Computed values

MgYSn2 intermetallic in I4/mmm, tetragonal by LDA (remark: doubtful: it includes the strain energy of another functional's geometry) → heat of formation -0.51 eV per atom
W2Ag2CuAl3 in P4mm by LDA → average DOS within approximately ±0.4 eV of the Fermi level 0.604 states/eV per atom
nickel zirconium germanide Ni2ZrGe2 in P4/nmm, tetragonal, (1 0 0) facet, 5.7 Å slab by r²SCAN → work function 4.31 eV
scandium cobalt silicide Sc2Co2Si in P-1, triclinic, neutral Co vacancy defect, simulation box of 30 atoms by HSE06 → average DOS within approximately ±0.4 eV of the Fermi level 0.560 states/eV per atom